Simulation summary

| Crystal | Space group | Case | Method | Remark | Result |
|---|---|---|---|---|---|
| B1-phase GaN with Li occupying 4.17% and Ta occupying 4.17% of cation sites | - | cell and ions relaxed to zero stress, single Ga₄₄Li₂Ta₂N₄₈ SQS cell | r²SCAN+rVV10 | this method missed its lab check | energy above the wurtzite phase 736.8 meV per formula unit |
| monoclinic hafnium oxide | - | W dopant on a Hf site complexed with a missing O atom, charge 0, spin 1, on the O site with 4 Hf at a mean 2.20 Å, about C1 symmetry, nucleus: Hf with 7 O at 2.04 to 2.25 Å, 3.4 Å from the atom with the most spin | DD-PBE0 on HSE06 geometries | - | spin density integrated over the atom's Voronoi cell 0.007 electrons |
| amorphous 5:1:6 indium-gallium-zinc oxide | - | H atom (neighbours In at 1.80 Å (which has 3 O), In at 2.05 Å (4 O); nearest O at 2.25 and 2.74 Å) at an O vacancy holding one H (charge -1; as H on metal; the missing O was bonded to 4 In; nearest metals In at 1.5 Å, In at 2.1 Å, In at 2.2 Å, In at 2.5 Å and Zn at 3.7 Å) | HSE06 on r²SCAN geometries | such values missed their lab check, which had only other elements; a learned potential made the glass; it may ionize in a larger cell; metals trap two of the electrons, and in HSE06 such forms are almost never as stable as charge +1 | C_Q (e²qQ/h) of ²H 0.057 MHz; quadrupolar asymmetry 0.14 |
| IrAl | Pm-3m, no. 221 | Re dopant on an Al site | RPBE on r²SCAN geometries | not checked against measurements | defect formation energy of dissolved Re, chemical potentials fixed by bulk Re and bulk Al 4.24 eV |
| Ge(111) terminated with one Br per outermost Ge atom | - | etch step Cl2(g) → Cl (on a further Br) + Cl (on a further Ge), with the surface's Ge-Br parted, which frees BrCl (the first reaction of Cl2 near the Ge-Ge back bond of (*Ge)3GeBr), 1.25 nm² surface cell | transition-state theory on HSE06-D3(BJ)//r²SCAN+rVV10 | r2SCAN+rVV10 missed its lab check on barriers; another bond may react more easily | log10 of the reaction rate per free site (s⁻¹) from the gas at 1 Torr and 25 °C -38.3; log10 of the reaction rate per free site (s⁻¹) from the gas at 1 Torr and 250 °C -20.6; log10 of the reaction rate per free site (s⁻¹) from the gas at 1 Torr and 600 °C -11.1; log10 of the first-order rate constant in s⁻¹ for reaction of the adsorbed reactant at 25 °C -31.6; log10 of the first-order rate constant in s⁻¹ for reaction of the adsorbed reactant at 250 °C -12.9 |
| gaseous Zr(NH2)2(NMe2) | - | name: diamido(dimethylamido)zirconium | G0W0@ωB97X-D3(BJ)//ωB97X-D3(BJ) | not checked against measurements | binding energy of occupied level 1, counted from the highest, with levels of like energy grouped 5.6 eV; binding energy of occupied level 2, counted from the highest, with levels of like energy grouped 8.4 eV; binding energy of occupied level 3, counted from the highest, with levels of like energy grouped 9.3 eV; binding energy of occupied level 4, counted from the highest, with levels of like energy grouped 9.5 eV; binding energy of occupied level 5, counted from the highest, with levels of like energy grouped 11.0 eV; binding energy of occupied level 6, counted from the highest, with levels of like energy grouped 12.1 eV |
| α-cristobalite SiO2(101) with 4.9 single silanols per nm² | - | reaction O-InMe2* + H2O2 → O-InMe(OMe)* + H2O (oxidant's insertion; following O-H* + InMe3 → O-InMe2* + CH4; the grafted In is bonded to one O and one OH of the surface), 1.63 nm² cell | HSE06-D3(BJ)//r²SCAN+rVV10 | not checked against measurements; a higher saddle may lie on the way; other bonds change too; the path ends above the lowest product, and the step's own rise may be far lower | overall barrier E_b (biggest climb from any state to a downstream state, up to and including desorption) 1.55 eV |
| reaction Hf(GeH₃)Cl₃(g) + e⁻ → HfCl₃⁺(g) + GeH₃⁻(g) + e⁻ | - | - | CCSD(T)//ωB97X-D3(BJ) | not checked against measurements | thermodynamic threshold energy at 0 K 8.85 eV |
| polar orthorhombic HfO₂ (Pca2₁) with N on 3.12% of anion sites, charge-compensated by vacancies on 1.56% of O sites | - | (001)-oriented film under 0% in-plane biaxial strain, Hf₃₂O₆₁N₂ cell, homogeneous polarization reversal in which the polar layers become spacers and the spacers become polar | r2SCAN | not checked against measurements | polarization switching barrier 75.9 meV per formula unit; energy offset of the reversed-polarization state from the starting state, without dopant migration 31.7 meV per formula unit; half the switched polarization along c 50.1 μC/cm2 |
| clean Al(111) | - | reaction Cl* + H* → HCl (ligand's removal by adsorbed hydrogen; following HCl → Cl* + H*), 1.10 nm² surface cell | r²SCAN+rVV10 | not checked against measurements | activation energy E_a 1.22 eV; reverse barrier from the adsorbed products 0.23 eV |
| ZB indium phosphide | - | C dopant on a P site complexed with a Sn dopant on an In site, charge 0, C3v symmetry, local vibrational mode: the highest of 2, mainly a stretch of Sn-C | HSE06 at r²SCAN's lattice | - | harmonic vibrational frequency (64-site supercell, single k-point) 538 1/cm |
| the reaction (Cp)* → cyclo[CCHCHCHCH]* + H* on Si-terminated NiSi2(111) precovered with 7.8 O per nm² | - | 1.15 nm² cell | rev-vdW-DF2 | this method missed its lab check on clean surfaces' barriers; the layer has a lower arrangement that the search missed; the surface itself rearranges; counts from the reactant's rearranged layer; the search may have missed a lower arrangement of the layer; may include a further rebuilding of the surface | transition-state energy relative to that on the clean surface, both referenced to the gas phase 0.15 eV |